Simulation summary

Formula; Space group; Case; Theory; Remark; Equilibrium activation enthalpy of vacancy-assisted diffusion, with its most stable site as the zero of energy [eV]
Cu; Fm-3m, no. 225; Sb solute; r²SCAN; this method missed its lab check on differences between solutes; 1.62
W; Pm-3n, no. 223; Cd solute; optB86b-vdW on r2SCAN geometries; the same calculation in r2SCAN missed its lab check on differences between solutes; 6.07
Hf; P6_3/mmc, no. 194; Si solute; RPBE on r2SCAN geometries; the same calculation in r2SCAN missed its lab check on differences between solutes; 3.06
Al; Fm-3m, no. 225; K solute; optB86b-vdW on r2SCAN geometries; the same calculation in r2SCAN missed its lab check on differences between solutes; 0.58
Ti; P6_3/mmc, no. 194; Ca solute; PBEsol on r2SCAN geometries; "the same calculation in r2SCAN missed its lab check on differences between solutes; this route is in doubt"; 2.44
Au; Fm-3m, no. 225; Y solute; optB86b-vdW on r2SCAN geometries; the same calculation in r2SCAN missed its lab check on differences between solutes; 1.22
Os; P63/mmc; dissolved V; PBEsol on r2SCAN geometries; the same calculation in r2SCAN missed its lab check on differences between solutes; 6.66
Ir; Fm-3m; dissolved K; PBEsol on r2SCAN geometries; the same calculation in r2SCAN missed its lab check on differences between solutes; 3.82
Nb; Im-3m, no. 229; Na solute; PBEsol on r2SCAN geometries; the same calculation in r2SCAN missed its lab check on differences between solutes; 3.02
Rh; Fm-3m, no. 225; Sb solute; RPBE on r2SCAN geometries; the same calculation in r2SCAN missed its lab check on differences between solutes; 3.11